[r2SCAN meta-GGA] orthorhombic Sr2AgBiSe4 [Cmmm]: electronic dielectric constant = 9.95
[DFT-LDA] tetragonal PdAu [I41/amd]: reflectivity at 58.4 nm (TDDFT) = 20.6 %, reflectivity at 30.4 nm (TDDFT) = 2.27 %, inverse absorption coefficient α⁻¹ at 58.4 nm from time-dependent density functional theory = 4.7 nm, inverse absorption coefficient α⁻¹ at 30.4 nm from time-dependent density functional theory = 9.3 nm
[r2SCAN meta-GGA] orthorhombic PtSbS [Pca21]: average volume per atom = 20.9 Å3/atom
[Boltzmann equation in r2SCAN, with Pt's mass set to 73] orthorhombic platinum dioxide (PtO2) [Pnnm], temperature: 300, grain: 20, mass of: Pt, mass: 73.0: off-diagonal share of the phonon thermal conductivity at 300 K from r2SCAN Boltzmann transport with one atomic species assigned a different mass = 0.0 %, r2SCAN BTE 4ph share of heat-carrying phonon scattering at T = 300 K with mass substitution on one element = 3 %, mean free path Λ50 at which the normalized cumulative κ_lat reaches 0.5 (r²SCAN BTE, one element's mass modified, T = 300 K) = 153.5 nm, κl,avg (T = 300 K, grain size 20 nm, BTE/r2SCAN, mass of one species altered) = 16.78 W/m-K
[r2SCAN meta-GGA] rhombohedral Mg3POBr [R3m]: total magnetic moment per atom = 0.00 μ_B/atom
[r2SCAN meta-GGA] Pb2OIF [Cmme]: average volume per atom = 24.1 Å3/atom
[r2SCAN meta-GGA] orthorhombic CsAgO2 [Cmcm]: computed smallest direct band-gap energy Eg,dir = 1.74 eV
[rev-vdW-DF2] layered perovskite K2MgF4: mass density = 2.83 g/cm3, E_hull (compound itself excluded from the hull) = -1 meV atom⁻¹ [experiment: density = 2.88 g/cm³ (pycnometry)]
[r2SCAN meta-GGA] lakargiite (calcium zirconate): maximum phonon frequency ω_max at the Gamma point (no NAC) = 770 cm⁻¹, Raman efficiency of the most intense line between 120 and 400 cm⁻¹ = 34.3 10⁻⁹ per cm and steradian, combined scattering efficiency of all Raman peaks from 120 to 400 cm⁻¹ (longitudinal optical phonons omitted) = 146.9 10⁻⁹ per cm and steradian, peak area of the strongest Raman mode in the 120–400 cm⁻¹ region normalized to the area of the entire spectrum = 12 %
[r2SCAN+rVV10] monoclinic Pd3Bi2S2 [C2/m]: mass density = 9.14 g/cm3, E_hull (compound itself excluded from the hull) = 13 meV atom⁻¹, energy of cohesion = 3.90 eV atom⁻¹, density of states at the Fermi energy = 0.29 per eV per atom
[r2SCAN meta-GGA] tetragonal ZrNiPt2 [P4/mmm]: r2SCAN resistivity of a square wire of width 8 nm at 300 K = 38.0 μΩ cm
[r2SCAN meta-GGA] hexagonal BaSrPt2C6 [P6mm]: mass density = 7.29 g/cm3, E_hull (compound itself excluded from the hull) = 2 meV atom⁻¹, energy of cohesion = 6.47 eV atom⁻¹, density of states at the Fermi energy = 0.32 per eV per atom